r2SCAN meta-GGA predicts that the (110) surface of Au2Bi (Fd-3m) has a surface energy of 0.70 J/m2.